Simulation summary

Task: estimate the PBEsol result for Cs2KMoBr6 (No. 225) (in the Cs2KMoCl6 lattice).
Answer: largest spin moment on one atom 2.135 μB

Q: What does PET-OMAD-S (machine-learned potential) give for ordered Ba0.5Sr0.5MoO4 (No. 6) (under biaxial strain of +1.6% in the (100) plane, other dimensions fixed)?
A: The lowest optical phonon at the zone centre (negative if imaginary) is 31.99 cm⁻¹.

Q: What does HSE06 give for Nb2IrPt5 (I4/mmm)?
A: The calculated band gap is 0.00 eV.

Task: estimate the r2SCAN+rVV10 result for Mn3VSe8 (No. 164).
Answer: formation energy -0.74 eV per atom